Calculated properties

| compound | case | theory | remark | result |
|---|---|---|---|---|
| Si(111), with one H on each top Si atom | etch step (*Si)Si(OH)3 + H2O(g) → *SiH + Si(OH)4(g) (H2O breaking the last Si-Si back bond; once the site has reacted with 2 H2O), 1.15 nm² cell | transition-state theory on HSE06-D3(BJ)//r2SCAN+rVV10 with a CCSD(T) cluster correction | r2SCAN+rVV10 missed its lab check on barriers | log10 of the rate of crossing the barrier in s⁻¹ (from the gas at 1 Torr, per free site, 25 °C) -17.8; log10 of the rate of crossing the barrier in s⁻¹ (from the gas at 1 Torr, per free site, 250 °C) -9.6; log10 of the rate of crossing the barrier in s⁻¹ (from the gas at 1 Torr, per free site, 600 °C) -5.2; log10 of the rate constant of crossing the barrier in s⁻¹ (from the adsorbed state, 25 °C) -13.8; log10 of the rate constant of crossing the barrier in s⁻¹ (from the adsorbed state, 250 °C) -3.0; log10 of the rate constant of crossing the barrier in s⁻¹ (from the adsorbed state, 600 °C) 2.7 |
| fluorinated m-HfO2(-111), F areal density 18.3 × 10¹⁴ cm⁻² | ligand transfer F* + GaCl3 → Cl* + GaFCl2, which hands Cl to a top Hf atom (originally bonded to 5 F and 3 O), 1.31 nm² slab cell | transition-state theory on rev-vdW-DF2//r2SCAN+rVV10 | r2SCAN+rVV10 missed its lab check on barriers; a higher saddle may lie on the way; other bonds change too; the products lie above the transition state; the starting site has a lower form; the surface is metastable, as it has a lower form | log10 of the rate of crossing the barrier in s⁻¹ (from the gas at 1 Torr, per free site, 150 °C) -1.3; log10 of the rate of crossing the barrier in s⁻¹ (from the gas at 1 Torr, per free site, 250 °C) -1.0; log10 of the rate of crossing the barrier in s⁻¹ (from the gas at 1 Torr, per free site, 350 °C) -0.7; log10 of the rate constant of crossing the barrier in s⁻¹ (from the adsorbed state, 150 °C) 3.8; log10 of the rate constant of crossing the barrier in s⁻¹ (from the adsorbed state, 250 °C) 5.5; log10 of the rate constant of crossing the barrier in s⁻¹ (from the adsorbed state, 350 °C) 6.6 |
| amorphous InGaZnO4 with a surface OH concentration of 6.9 per nm² | reaction O-W(NtBu)2(NMe2)* + H2O → O-W(NtBu)2(OH)* + HNMe2 (co-reactant's ligand exchange; following O-H* + W(NtBu)2(NMe2)2 → O-W(NtBu)2(NMe2)* + HNMe2; the grafted W is bonded to one O and one OH of the surface), in-plane supercell area 1.16 nm² | transition-state theory on rev-vdW-DF2//r2SCAN+rVV10 | r2SCAN+rVV10 missed its lab check on barriers; a higher saddle may lie on the way; one patch of a glass that a learned potential made | log10 of the rate of crossing the barrier in s⁻¹ (from the gas at 1 Torr, per free site, 200 °C) -1.6; log10 of the rate of crossing the barrier in s⁻¹ (from the gas at 1 Torr, per free site, 300 °C) -1.1; log10 of the rate of crossing the barrier in s⁻¹ (from the gas at 1 Torr, per free site, 400 °C) -0.7; log10 of the rate constant of crossing the barrier in s⁻¹ (from the adsorbed state, 100 °C) -2.7; log10 of the rate constant of crossing the barrier in s⁻¹ (from the adsorbed state, 200 °C) 0.5; log10 of the rate constant of crossing the barrier in s⁻¹ (from the adsorbed state, 300 °C) 2.5 |
| LaF3(0001) | ligand transfer F* + Al(CH3)3 → CH3* + AlF(CH3)2, which hands CH3 to a top La atom (originally bonded to 9 F), 1.33 nm² slab cell | transition-state theory on ωB97M-V//r2SCAN+rVV10 | r2SCAN+rVV10 missed its lab check on barriers; a higher saddle may lie on the way; a lower path may exist; the products lie above the transition state | log10 of the rate of crossing the barrier in s⁻¹ (from the gas at 1 Torr, per free site, 350 °C) -2.4; log10 of the rate constant of crossing the barrier in s⁻¹ (from the adsorbed state, 150 °C) -7.4; log10 of the rate constant of crossing the barrier in s⁻¹ (from the adsorbed state, 250 °C) -3.7; log10 of the rate constant of crossing the barrier in s⁻¹ (from the adsorbed state, 350 °C) -1.1 |